First-principles data

- cubic tungsten monocarbide (Fm-3m): LAK DOS near EF (about ±0.4 eV) 0.469 states/eV per atom
- trigonal MoReSn2S8 (P3m1), neutral sulfur-on-tin antisite defect (S_{Sn}) (site 2 of 2), calculated in a cell of 36 atoms: DFT-LDA DOS near EF (about ±0.4 eV) 0.289 states/eV per atom
- L12 Ni3Fe (Pm-3m), neutral H interstitial, 32-atom cell: GGA-PBEsol DOS near EF (about ±0.4 eV) 0.860 states/eV per atom, spin polarization near the Fermi level -57.98 %, total magnetic moment per cell 36.84 μB, largest atomic spin magnetic moment 2.846 μB
- Zr2AlN MAX phase, oxygen replacing nitrogen (O_{N}), on 1 of 8 sublattice sites: DFT-LDA DOS near EF (about ±0.4 eV) 0.393 states/eV per atom